## 4H-carborundum, (Va_{C} + O_{C}) complex, in the most stable geometry along its diffusion pathway
HSE results
remark: a rival form or path lies close; not checked against measurements
lowest principal value of the elastic dipole tensor for q = +2, EF = E_VBM (positive = expansive): -27.0 eV
P2 (principal elastic dipole components ordered P1 ≤ P2 ≤ P3, positive = expansive), q = +2, EF = E_VBM: -3.1 eV
largest elastic dipole eigenvalue at charge +2, Fermi energy at the valence-band maximum (positive if the lattice expands): 21.9 eV

## baddeleyite-type hafnium(IV) oxide, Ta_{Hf}, lowest formation energy configuration for each q
DD-r2SCAN results
remark: the supercell may bias an open shell's anisotropy; not checked against measurements
minimum principal component of the elastic dipole tensor for q = 0 (positive = expansive): -4.8 eV
intermediate eigenvalue of the elastic dipole tensor in charge state 0 (positive for lattice expansion): -2.0 eV
elastic dipole tensor, max. principal value (q = 0, > 0 for expansion): 0.2 eV